Computed values

Q: What does HSE06 hybrid DFT give for C on Si's site next to Ga on Si's site in 4H-SiC (space group P63mc) (in its lowest form at each charge) (remark: not checked against measurements)?
A: The lowest eigenvalue of the elastic dipole tensor in charge state 0 (positive for lattice expansion) is -13.0 eV, the P2 (q = 0), elastic dipole tensor eigenvalue with P1 ≤ P2 ≤ P3 (positive for expansion) is -6.2 eV and the largest principal value of the elastic dipole tensor in charge state 0 (positive for lattice expansion) is -5.5 eV.

Q: What does DD-r2SCAN give for the complex formed by N at the O position and Ca at the Al position in α-alumina (space group R-3c) (lowest-energy configuration for each charge state) (remark: the supercell may bias an open shell's anisotropy; not checked against measurements)?
A: The algebraically smallest eigenvalue of Pij, the elastic dipole tensor, in the -1 charge state with EF at the valence-band edge (positive if the crystal expands) is 14.4 eV, the intermediate principal value of the elastic dipole tensor (positive = expansive) for charge state -1, Fermi level at the VBM is 31.6 eV and the P_max(q = -1, EF = E_VBM), largest eigenvalue of the elastic dipole tensor (positive = expansion) is 32.5 eV.

Q: What does HSE06 hybrid DFT give for the complex formed by F in an interstitial position and Y at the Hf position in monoclinic hafnium oxide (space group P21/c) (lowest-energy configuration for each charge state) (remark: not checked against measurements)?
A: The algebraically smallest eigenvalue of Pij, the elastic dipole tensor, in the -2 charge state with EF at the valence-band edge (positive if the crystal expands) is 9.5 eV, the intermediate principal value of the elastic dipole tensor (positive = expansive) for charge state -2, Fermi level at the VBM is 11.0 eV and the P_max(q = -2, EF = E_VBM), largest eigenvalue of the elastic dipole tensor (positive = expansion) is 17.8 eV.

Q: What does HSE06 hybrid DFT give for Mg on Al's site next to Mg on Al's site in wurtzite AlN (space group P63mc) (in its lowest form at each charge) (remark: not checked against measurements)?
A: The lowest eigenvalue of the elastic dipole tensor in charge state 0 (positive for lattice expansion) is 5.2 eV, the P2 (q = 0), elastic dipole tensor eigenvalue with P1 ≤ P2 ≤ P3 (positive for expansion) is 18.8 eV and the largest principal value of the elastic dipole tensor in charge state 0 (positive for lattice expansion) is 19.6 eV.

Q: What does HSEsol give for the complex formed by Be in an interstitial position and Li at the Ga position in wurtzite gallium nitride (space group P63mc) (lowest-energy configuration for each charge state) (remark: not checked against measurements)?
A: The algebraically smallest eigenvalue of Pij, the elastic dipole tensor, in the +1 charge state with EF at the valence-band edge (positive if the crystal expands) is -1.2 eV, the intermediate principal value of the elastic dipole tensor (positive = expansive) for charge state +1, Fermi level at the VBM is 1.2 eV and the P_max(q = +1, EF = E_VBM), largest eigenvalue of the elastic dipole tensor (positive = expansion) is 8.8 eV.

Q: What does HSE06 hybrid DFT give for the complex formed by N at the As position and a Ga-on-As antisite in ZB gallium arsenide (lowest-energy configuration for each charge state)?
A: The algebraically smallest eigenvalue of Pij, the elastic dipole tensor, in the -2 charge state with EF at the valence-band edge (positive if the crystal expands) is -11.5 eV, the intermediate principal value of the elastic dipole tensor (positive = expansive) for charge state -2, Fermi level at the VBM is -10.2 eV and the P_max(q = -2, EF = E_VBM), largest eigenvalue of the elastic dipole tensor (positive = expansion) is -9.4 eV.

Q: What does HSE06 hybrid DFT give for the complex formed by substitutional Te and substitutional Se in diamond cubic silicon (space group Fd-3m) (lowest-energy configuration for each charge state)?
A: The algebraically smallest eigenvalue of Pij, the elastic dipole tensor, in the +1 charge state with EF at the valence-band edge (positive if the crystal expands) is 8.0 eV, the intermediate principal value of the elastic dipole tensor (positive = expansive) for charge state +1, Fermi level at the VBM is 8.0 eV and the P_max(q = +1, EF = E_VBM), largest eigenvalue of the elastic dipole tensor (positive = expansion) is 15.2 eV.